DFT results

amorphous InGaZnO_x (In/Ga/Zn molar ratio 3/1/1), nearest metal to an H on metal at an O vacancy holding one H (charge -1; with two electrons trapped on metals); HSE06 ΔSCF on r²SCAN geometries (remark: not checked against measurements; a learned potential made the glass; most sites may ionize in a larger cell; some sites aren't minima in HSE06; some sites include a lasting rearrangement of the glass; most sites are probably less stable than at charge +1); 1σ width of the Zn 2p core-level shift (CLS) distribution for the 14 sites where that species is Zn 0.30 eV
amorphous InGaZnO_x (In/Ga/Zn molar ratio 1/2/1), metal atom (of those within 4 Å) whose 1s level changes most at an O vacancy (charge +2); LAK ΔSCF on r²SCAN geometries (remark: not checked against measurements; a learned potential made the glass; some sites include a lasting rearrangement of the glass); 1σ width of the Zn 2p core-level shift (CLS) distribution for the 12 sites where that species is Zn 0.35 eV